First-principles data

Within optB88-vdW//r2SCAN+rVV10, the reaction O-H* + RuCpEt(CO)2 → O-RuEt(CO)2* + CpH (RuCpEt(CO)2 = dicarbonyl(cyclopentadienyl)(ethyl)ruthenium) at a full inhibitor layer of acetic acid (bound by AcOH + OH* → C2H3O2* + H2O; 3.4 per nm²), less one molecule per cell, on a-SiO$_{2}$ with an OH site density of 4.1 sites/nm² (1.45 nm² periodic slab model) (remark: not checked against measurements; one patch of a glass that a learned potential made; the slab has a lower form) is found to have a transition-state energy (relative to the separated reactants) of 0.47 eV, an activation barrier (from the adsorbed state) of 1.38 eV, a shift of the transition-state energy by the inhibitor (inhibited less uninhibited surface, each at its best site) of 0.34 eV, a reaction energy (from the separated reactants to the adsorbed products) of -0.20 eV and a reaction energy (from the separated reactants to the separated products) of 0.72 eV. The reaction Hf(NMe2)4 → Hf(NMe2)3* + NMe2* (Hf(NMe2)4 = tetrakis(dimethylamido)hafnium) at a full inhibitor layer of phenol (bound by phenol → C6H5O* + ½ H2; 2.5 per nm²) on clean (0001) facet of Ru (1.57 nm² periodic slab model) was studied in optB88-vdW//r2SCAN+rVV10 (remark: not checked against measurements; from a constrained structure, not a true saddle; the inhibitors move aside, over an unknown barrier), where its transition-state energy (relative to the separated reactants) equals 0.64 eV, its activation barrier (from the adsorbed state) equals 1.66 eV and its shift of the transition-state energy by the inhibitor (inhibited less uninhibited surface, each at its best site) equals 3.20 eV. Within r2SCAN+rVV10, the reaction Hf(NMe2)4 → HfC8H24N4(H)* (in which the surface's O-H bond parts, with what it took from the surface in brackets; Hf(NMe2)4 = tetrakis(dimethylamido)hafnium) at a full inhibitor layer of butyl(dimethylamino)dimethylsilane (bound by SiMe2(nBu)(NMe2) + H* → SiC6H15* + C2H7N; 2.5 per nm²) on amorphous HfO2 with 6.7 OH per nm² (1.19 nm² cell) (remark: not checked against measurements; one patch of a glass that a learned potential made) is found to have a transition-state energy (relative to the separated reactants) of 0.60 eV and an activation barrier (from the adsorbed state) of 1.33 eV. The reaction [C4H9S]* + MoCl5 → Cl* + [C4H9S]MoCl4 at a full inhibitor layer of butanethiol (bound by BuSH → C4H9S* + ½ H2; 7.0 per nm²), less one molecule per cell, on bare Rh(111) (0.99 nm² cell) was studied in rev-vdW-DF2//r2SCAN+rVV10 (remark: not checked against measurements; a higher saddle may lie on the way; a lower path may exist; from a constrained structure, not a true saddle; its electronic state is in doubt; r2SCAN+rVV10's magnetism here may be an artefact; the reference layer relaxed to a lower form; the true top may be higher), where its transition-state energy (relative to the separated reactants) equals 2.66 eV. Within optB88-vdW//r2SCAN+rVV10, the reaction MoO2(acac)2 → C10H13MoO6* + H* (by C-H scission; MoO2(acac)2 = bis(acetylacetonato)dioxomolybdenum) at a full inhibitor layer of acetylacetone (enol) (bound by Hacac → C5H7O2* + ½ H2; 2.7 per nm²) on bare W(110) (1.48 nm² cell) (remark: not checked against measurements) is found to have a transition-state energy (relative to the separated reactants) of 0.52 eV, an activation barrier (from the adsorbed state) of 1.59 eV, a shift of the transition-state energy by the inhibitor (inhibited less uninhibited surface, each at its best site) of 5.70 eV and a reaction energy (from the separated reactants to the adsorbed products) of 0.19 eV. The reaction Mo(CO)6 → Mo(CO)5* + CO* at a full inhibitor layer of CF3COOH (bound by CF3COOH → C2O2F3* + ½ H2; 5.6 per nm²), less one molecule per cell, on clean TiN (100) facet (1.78 nm² periodic slab model) was studied in optB88-vdW//r2SCAN+rVV10 (remark: not checked against measurements; from a constrained structure, not a true saddle), where its transition-state energy (relative to the separated reactants) equals 0.22 eV, its activation barrier (from the adsorbed state) equals 1.10 eV and its shift of the transition-state energy by the inhibitor (inhibited less uninhibited surface, each at its best site) equals 1.03 eV. Within optB88-vdW//r2SCAN+rVV10, the reaction Ru(acac)3 → C15H20O6Ru* + H* (by C-H scission; Ru(acac)3 = tris(acetylacetonato)ruthenium) on clean (0001) facet of Co (1.47 nm² periodic slab model) (remark: r2SCAN+rVV10 missed its lab check on barriers; a higher saddle may lie on the way) is found to have a transition-state energy (relative to the separated reactants) of -1.29 eV. The reaction [C5H4N]* + Hf(NMe2)4 → NMe2* + [C5H4N]Hf(NMe2)3* (Hf(NMe2)4 = tetrakis(dimethylamido)hafnium) at a full inhibitor layer of pyridine (bound by pyridine → C5H4N* + ½ H2; 4.2 per nm²) on clean (111) facet of Pt (1.67 nm² periodic slab model) was studied in rev-vdW-DF2//r2SCAN+rVV10 (remark: not checked against measurements; from a constrained structure, not a true saddle), where its transition-state energy (relative to the separated reactants) equals 2.99 eV and its activation barrier (from the adsorbed state) equals 3.57 eV. The reaction [C4H9S]* + Hf(NMe2)4 → NMe2* + [C4H9S]Hf(NMe2)3 (Hf(NMe2)4 = tetrakis(dimethylamido)hafnium) at a full inhibitor layer of butanethiol (bound by BuSH → C4H9S* + ½ H2; 5.9 per nm²), less one molecule per cell, on bare Cu(100) (1.01 nm² cell) was studied in optB88-vdW//r2SCAN+rVV10 (remark: not checked against measurements; a surface atom is drawn up, over an unknown barrier; an inhibitor lifts off the surface, over an unknown barrier; from a constrained structure, not a true saddle; the reference layer relaxed to a lower form), where its transition-state energy (relative to the separated reactants) equals 1.36 eV and its activation barrier (from the adsorbed state) equals 2.30 eV. The reaction MoCl5 → MoCl4* + Cl* at a full inhibitor layer of acetic acid (bound by AcOH + OH* → C2H3O2* + H2O; 3.4 per nm²) on amorphous WO$_{3}$ with 4.1 × 10¹⁴ OH/cm² (model of W native oxide) (1.46 nm² periodic slab model) was studied in optB88-vdW//r2SCAN+rVV10 (remark: not checked against measurements; one patch of a glass that a learned potential made), where its transition-state energy (relative to the separated reactants) equals -0.73 eV, its activation barrier (from the adsorbed state) equals 0.49 eV, its shift of the transition-state energy by the inhibitor (inhibited less uninhibited surface, each at its best site) equals 0.08 eV and its reaction energy (from the separated reactants to the adsorbed products) equals -1.46 eV. The reaction HfCp(NMe2)3 → C11H22HfN3* + H* (by C-H scission, on the surface's metal atoms; HfCp(NMe2)3 = (cyclopentadienyl)tris(dimethylamido)hafnium) on bare cubic TaN(100), distorted (1.54 nm² periodic slab model) was studied in RPBE//r2SCAN+rVV10 (remark: r2SCAN+rVV10 missed its lab check on barriers; a structure isn't fully relaxed; its electronic state is in doubt; the ideal slab's distortion is peculiar to this cell), where its transition-state energy (relative to the separated reactants) equals 1.58 eV. Within RPBE//r2SCAN+rVV10, the reaction MoO2Cl2 → MoOCl2* + O* on 0.50 ML O/Mo(110) in the (2×1) phase (3-fold hollow sites) (1.12 nm² periodic slab model) (remark: r2SCAN+rVV10 missed its lab check on barriers; a higher saddle may lie on the way) is found to have a transition-state energy (relative to the separated reactants) of -0.14 eV.